We ran DFT (PBEsol) on substitutional S at the Al site of the Σ5 (210)[001] symmetric tilt grain boundary in CsCl-type NiAl (one solute atom per 0.73 nm²) (remark: not checked against measurements) and found that its energy of the solute at its most stable segregation site minus that on a substitutional site in bulk NiAl is -1.64 eV.